Computed values

Zn₂Mg₂STe₃ (space group R3m) by r²SCAN+D4 (remark: doubtful: it includes the strain energy of another functional's geometry) → formation energy -0.83 eV per atom
Pb3TaZr2O9 (space group P-3m1) by MACE-MPA-0 (machine-learned potential) → formation energy -2.48 eV per atom
Ga₃Pt₁₂Ir (space group P4/mmm) by SevenNet-0 (machine-learned potential) (remark: without LO-TO splitting) → highest zone-center phonon frequency 153 cm⁻¹
B6NP4As (space group P3m1) by r2SCAN meta-GGA → volume 11.1 Å³ per atom
Ni₅CoFe₄Mn₂ (space group Pmm2), +0.5% uniaxial strain along [010] by MEAM (force field) → energy relative to the unstrained cell 0.149 meV/atom, uniaxial stress, positive in tension 0.838 GPa
Ba6InAu (space group I4/mmm) by PET-MAD-S 1.6 (machine-learned potential) → formation energy -0.34 eV per atom
ZrBa₂GeO₆ (space group P4/mmm), P4/mmm order with 33% unlike pairs by HSE06+BSE → refractive index at 589 nm with excitons 2.186
AlHfZr₄N₆ (space group C2/m), +0.5% biaxial strain in the (001) plane by r²SCAN+SOC → density of states within about 0.4 eV of the Fermi level 0.254 states/eV per atom
Be2C3 (space group Pnnm) by DFT-LDA → hole mass (harmonic mean over directions) 0.933 m_e
MgNi2Sb (space group Fm-3m) by DFT (PBEsol) → density 7.715 g/cm³, mean distance to the nearest neighbour 2.641 Å, lattice constant a 6.099 Å, mean distance from the Mg site to its 8 nearest neighbours 2.641 Å [lab value: a = 6.062 Å (Cu2MnAl type)]
Ni₃Fe₂Mn₂ (space group R3m) by MEAM (force field) → elastic constant C44 45.41 GPa, Poisson's ratio (Hill average) 0.345, longitudinal speed of sound in a polycrystal 5.463 km/s, transverse speed of sound in a polycrystal 2.659 km/s, elastic Debye temperature 392.7 K
Cu₃PS₄ (space group I4̄2m) by DFT (PBEsol) → bulk modulus 94 GPa
TaGe2 (space group Pnma), +0.5% uniaxial strain along [100] by HISS → computed band gap 0.00 eV [lab value: unstrained TaGe2 (C40, P6222): band gap 0 eV (a metal, no gap)]
scheelite-type WBaO₄ (space group I4₁/a) by optB88-vdW → computed band gap 4.74 eV
Au₂Cr (space group Pnma), at 12 GPa by r2SCAN meta-GGA → net magnetic moment 0.00 μB per atom
ZnRb₂GeSe₄ (space group P4₂/mcm) by DFT (PBEsol) → formation energy -0.67 eV per atom